interstitial-type O defect near the boundary of non-crystalline SiO2 on non-crystalline InGaZnO4, a-InGaZnO4, distance to interface 1: 5.7 Å, bonded neighbors at q = +2: 1 In, 1 O, 1 Zn, at q = -2: 2 Ga, 1 In, 1 Zn | r2SCAN (remark: one site in one model; a metastable level in HSE06; the glass itself may hold the carrier; not converged with the cell's size; an unsure charge correction; its depth differs with its charge; the same calculation in HSE06 missed its lab check) | thermodynamic transition level ε(+2/+1) relative to the valence band maximum of amorphous InGaZnO4 0.42 eV